SevenNet-0 (machine-learned potential) run on RhPt5 (space group C2/m, monoclinic), +1.2% axial strain in the [100] direction finished: volume = 15.5 Å³/atom
r2SCAN+D3(BJ)-ATM+SOC run on ZrSn2Se6 (space group C2/m, monoclinic) finished: calculated band gap = 0.25 eV
HISS run on In3Al2GaN6 (space group C2/m, monoclinic) (remark: doubtful) finished: mean electron effective mass = 0.31 m_e
hybrid DFT (HSE06) run on LaNiZn (space group P4/nmm, tetragonal), fixed LaNiAl cell finished: density of states within about 0.2 eV of the Fermi level = 0.920 states/eV per atom